First-principles data

Compound & Symmetry & Functional & Remark & Mixing energy relative to In$_{4}$AsSb$_{3}$ and Al$_{4}$AsSb$_{3}$ in the P-43m structure [meV atom⁻¹] \\
\hline
In$_{2}$Al$_{2}$AsSb$_{3}$ & Cmm2 & WC & doubtful: it includes the strain energy of another functional's geometry & 8.535 \\